DFT results

Q: What does rev-vdW-DF2 give for the decomposition of *CC(O)O to *CO2 and *C on O-modified Ru(10-15) (O adatom coverage 14.8 nm⁻²) (cell cross-section 1.35 nm^2) (remark: this method missed its lab check on clean surfaces' barriers; the layer rearranges into a higher form than its reference, and a lower one may exist; the search may have missed a lower arrangement of the layer; it binds differently on the clean surface)?
A: The change in transition-state energy from the clean surface, with both energies relative to the gas is 3.27 eV.

Task: estimate the r2SCAN+rVV10//rev-vdW-DF2 result for the elementary step N2H4* → 2 NH2* on an Rh(111) slab with 1.9 EtCp/nm² precoverage (cell cross-section 1.57 nm^2) (remark: the same calculation in rev-vdW-DF2 missed its lab check on clean surfaces' barriers; the slab's lower magnetic state isn't used; the clean surface's cell may differ in width).
Answer: change in transition-state energy from the clean surface, with both energies relative to the gas 0.51 eV

Q: What does RPBE//rev-vdW-DF2 give for the reaction Ir(cod)(Cp)* → Ir(Cp)* + cod* on Ir(211) precovered with 5.5 H per nm² (1.82 nm² cell, cod: 1,5-cyclooctadiene) (remark: the barrier may be far too high, as the path may not begin at the reactant's lowest pose; the clean surface was searched harder than the layer; DFT didn't follow the whole path; the clean surface's value is doubtful)?
A: The change in transition-state energy from the clean surface, with both energies relative to the gas is -2.97 eV.

Q: What does rev-vdW-DF2 give for the reaction MoO2(acac)2* → MoO2(CH3C(O)CHC(CH2)O)(acac)* + H* on Mo(321) precovered with 5.4 CH3 per nm² (1.67 nm² cell, acac: acetylacetonate) (remark: this method missed its lab check on clean surfaces' barriers; a stray imaginary mode, so a lower structure may lie near; the layer rearranges into a higher form than its reference, and a lower one may exist; the search may have missed a lower arrangement of the layer; the clean surface was searched harder than the layer; it binds differently on the clean surface)?
A: The change in transition-state energy from the clean surface, with both energies relative to the gas is 2.39 eV.